formula & symmetry & system & method & theoretical E$_{LUMO}$ − E$_{HOMO}$ [eV] \\
\hline
Pb7S4Se3 & P1 & neutral S vacancy (site 4 of 4), 28-atom cell & PBEsol & 0.000 \\